Simulation summary

1. amorphous SiO2 with 4.1 OH per nm², reaction O-[C5H13O2Si]* + MoOCl4 → O-MoOCl3* + [C5H13O2Si]Cl at a full inhibitor layer of trimethoxy(propyl)silane (bound by Si(nPr)(OMe)3 + H* → SiC5H13O2* + CH4O; 2.8 per nm²), 1.45 nm² cell: r²SCAN+rVV10 (remark: one patch of a glass that a learned potential made; the slab has a lower form) Bader charge of the reacting O atom at the transition state -1.42 e, Bader charge of the reacting Si atom at the transition state 3.07 e, Bader charge of the reacting Mo atom at the transition state 2.51 e, Bader charge of the reacting Cl atom at the transition state -0.71 e